Calculated properties

| Formula | Case | Theory | Remark | ¹⁷O QCC (C_Q) [MHz] | EFG tensor asymmetry |
|---|---|---|---|---|---|
| amorphous InGaZnO4 (cooled at 270 K/ps) | O atom (bonded to 3 In and 1 Zn; 2.43 Å from the defect) at an O vacancy holding two H (charge 0; as two H on metals; the missing O was bonded to 1 In, 1 Ga and 2 Zn; nearest metals Ga at 1.9 Å, Zn at 2.1 Å, Zn at 3.1 Å, In at 3.3 Å and In at 3.4 Å) | DFT (r2SCAN) | such values missed their lab check; a learned potential made the glass; includes a lasting rearrangement of the glass | -2.47 | 0.89 |